First-principles data

Q: What does r2SCAN+rVV10 with HSE06 band edges give for a SrF₂(110)/BaZnO₂(01-12) heterostructure?
A: The VBO (SrF₂ relative to BaZnO₂) is -3.40 eV and the CBO (SrF₂ relative to BaZnO₂) is 1.69 eV.